DFT results

Within HSE06, CdSiBr6 (space group R-3) is found to have a calculated smallest direct gap of 2.212 eV. Within PBEsol, Ca6Ga2O (space group Fm-3m) is found to have a density of states within about 0.2 eV of the Fermi level of 1.093 states/eV per atom, an elastic constant C11 of 34.83 GPa, an elastic constant C12 of 39.64 GPa and an elastic constant C44 of 33.86 GPa.